DFT results

| formula | symmetry | case | functional | remark | result |
|---|---|---|---|---|---|
| single V adatom on 1L-WS2 | - | - | rev-vdW-DF2 | the same calculation in r2SCAN+rVV10 missed its lab check on barriers; a closer site of lower spin may have been missed | hopping barrier along the easiest diffusion direction 0.670 eV |
| wurtzite AlN | P6_3mc, hexagonal | substitutional silicon impurity at the aluminum site neighboring a substitutional zinc impurity at the aluminum site, charge +1, spin 1/2, about C1 symmetry, nucleus: N with 3 Al at 1.84 to 1.89 Å and 1 Zn at 1.95 Å, 3.28 Å from the atom with the most spin | DD-PBE0 on HSE06 geometries | - | a_iso(¹⁴N) 2.11 MHz; nitrogen-14 anisotropic hyperfine parameter (A∥ − a)/2 3.20 MHz; ¹⁴N quadrupole coupling constant e²qQ/h 0.96 MHz; local spin population from Voronoi analysis 0.059 electrons |
| an antiparallel bilayer of GaSe-type AlSe on SnS2 midway between AbC AccA and AbC BaaB stacking | - | sites lettered from the bottom, anions in capitals, strained to a common lattice | r²SCAN+rVV10 | not checked against measurements | energy relative to AbC AccA stacking 16.16 meV per unit cell; interlayer distance between facing atomic planes 3.330 Å; electrostatic potential of the top vacuum region relative to the bottom one 67.6 mV |
| ordered Hf0.5Zr0.5O2 | Pc, monoclinic | substitutional antimony impurity at the hafnium site, spin magnetic moments of 1 and 0 μB in charge states 0 and -1, respectively | DD-r²SCAN | one charge is never the lowest (negative U) | (0/-1) charge transition level above the VBM 3.34 eV; (0/-1) charge transition level below the CBM 2.99 eV |